Calculated properties

formula, system, method, remark, quadrupole coupling C_Q of ⁷¹Ga [MHz], field-gradient asymmetry η
a-InGaZnO4 model prepared by cooling at 3 K/ps, "Ga atom (with a share of the trapped electrons; neighbours O at 1.85, 1.91 and 1.95 Å; nearest metal Ga at 2.37 Å; 1.92 Å from the defect) at an O vacancy (charge 0; the missing O was bonded to 3 Ga; nearest metals Ga at 1.7 Å, Ga at 1.9 Å, Ga at 2.4 Å, Ga at 2.8 Å and Zn at 3.3 Å)", LAK on r2SCAN geometries, such values missed their lab check; a learned potential made the glass, -34.7, 0.23